First-principles data

RPBE predicts that Mg diffusion along the (11-21)[1-100] symmetric tilt grain boundary in hcp Ru (remark: the same calculation in r2SCAN missed its lab check) has a ΔE for moving the solute from its most stable bulk Ru site to the segregation site (negative = downhill) of -0.56 eV.